DFT results

RbSbF6 in R-3 was studied in r2SCAN shifted to the HSE06 gap, where its refractive index at long wavelengths equals 1.43, its electronic permittivity equals 2.04, its refractive index at 589 nm equals 1.44, its birefringence at long wavelengths equals 0.010, its birefringence at 589 nm equals 0.010 and its Abbe number equals 94.
beta-Ba2TiO4 was studied in r2SCAN shifted to the HSE06 gap, where its refractive index at long wavelengths equals 1.90, its electronic permittivity equals 3.63, its refractive index at 589 nm equals 1.94, its birefringence at long wavelengths equals 0.042, its birefringence at 589 nm equals 0.045 and its Abbe number equals 38. In experiments on it, the refractive index is 1.954 (at 589 nm, greatest principal value).
Within r2SCAN shifted to the HSE06 gap+SOC, BiAlCl6 in P2_1/c is found to have a refractive index at long wavelengths of 1.87, an electronic permittivity of 3.51, a refractive index at 589 nm of 1.93, a birefringence at long wavelengths of 0.053, a birefringence at 589 nm of 0.066 and a Abbe number of 20.
Zn2P2O7 in P-1 was studied in r2SCAN shifted to the HSE06 gap, where its refractive index at long wavelengths equals 1.68, its electronic permittivity equals 2.81, its refractive index at 589 nm equals 1.69, its birefringence at long wavelengths equals 0.031, its birefringence at 589 nm equals 0.032 and its Abbe number equals 76.
RbCuUTe3 in Cmcm was studied in r2SCAN+rVV10 shifted to the HSE06 gap, where its refractive index at long wavelengths equals 2.66, its electronic permittivity equals 7.05, its refractive index at 589 nm equals 3.41, its birefringence at long wavelengths equals 0.396, its birefringence at 589 nm equals 1.507 and its onset of direct absorption at 1 per μm equals 2.02 eV.
Within r2SCAN+rVV10 shifted to the HSE06 gap, LiAg2CaBr6 in P-1 is found to have a refractive index at long wavelengths of 3.83, an electronic permittivity of 14.7, a refractive index at 589 nm of 1.89, a birefringence at long wavelengths of 3.257, a birefringence at 589 nm of 0.120 and an onset of direct absorption at 1 per μm of 0.49 eV.
Within r2SCAN shifted to the HSE06 gap, CaTeO3 in Pnma is found to have a refractive index at long wavelengths of 1.96, an electronic permittivity of 3.85, a refractive index at 589 nm of 2.01, a birefringence at long wavelengths of 0.132, a birefringence at 589 nm of 0.146 and a Abbe number of 29.
C8H20S2Si2 in P-1 was studied in r2SCAN+rVV10 shifted to the HSE06 gap, where its refractive index at long wavelengths equals 1.67, its electronic permittivity equals 2.80, its refractive index at 589 nm equals 1.70, its birefringence at long wavelengths equals 0.035, its birefringence at 589 nm equals 0.038 and its Abbe number equals 45.
Sr2PbI6 in C2/m was studied in r2SCAN+rVV10 shifted to the HSE06 gap, where its refractive index at long wavelengths equals 2.07, its electronic permittivity equals 4.26, its refractive index at 589 nm equals 2.16, its birefringence at long wavelengths equals 0.039, its birefringence at 589 nm equals 0.048 and its Abbe number equals 15.
Within r2SCAN+rVV10 shifted to the HSE06 gap, HgPSeS2 in P-1 is found to have a refractive index at long wavelengths of 2.61, an electronic permittivity of 6.83, a refractive index at 589 nm of 2.83, a birefringence at long wavelengths of 0.445, a birefringence at 589 nm of 0.536 and an onset of direct absorption at 1 per μm of 2.72 eV.
Within r2SCAN+rVV10 shifted to the HSE06 gap, C20H14BN in P2_1 is found to have a refractive index at long wavelengths of 2.04, an electronic permittivity of 4.16, a refractive index at 589 nm of 2.21, a birefringence at long wavelengths of 0.795, a birefringence at 589 nm of 1.033 and a Abbe number of 6.5.
W2MoTe6 in P-6m2 was studied in r2SCAN+rVV10 shifted to the HSE06 gap, where its refractive index at long wavelengths equals 3.72, its electronic permittivity equals 13.9, its refractive index at 589 nm equals 4.46, its birefringence at long wavelengths equals 0.802, its birefringence at 589 nm equals 1.165 and its onset of direct absorption at 1 per μm equals 1.43 eV.
Within r2SCAN shifted to the HSE06 gap, CsLiSO4 in Pnma is found to have a refractive index at long wavelengths of 1.56, an electronic permittivity of 2.43, a refractive index at 589 nm of 1.57, a birefringence at long wavelengths of 0.008, a birefringence at 589 nm of 0.009 and a Abbe number of 79.
Na2BiScO4 in P2/m was studied in r2SCAN shifted to the HSE06 gap, where its refractive index at long wavelengths equals 2.11, its electronic permittivity equals 4.46, its refractive index at 589 nm equals 2.19, its birefringence at long wavelengths equals 0.200, its birefringence at 589 nm equals 0.214 and its Abbe number equals 19.
Mn2CrO4 in P-1 was studied in r2SCAN+U shifted to the HSE06 gap, where its refractive index at long wavelengths equals 2.17, its electronic permittivity equals 4.71, its refractive index at 589 nm equals 2.29, its birefringence at long wavelengths equals 0.107, its birefringence at 589 nm equals 0.138 and its onset of direct absorption at 1 per μm equals 2.51 eV.
Li3Y3NpTe8 in R-3m was studied in r2SCAN+rVV10 shifted to the HSE06 gap, where its refractive index at long wavelengths equals 2.81, its electronic permittivity equals 7.90, its refractive index at 589 nm equals 3.18, its birefringence at long wavelengths equals 0.182, its birefringence at 589 nm equals 0.465 and its onset of direct absorption at 1 per μm equals 1.71 eV.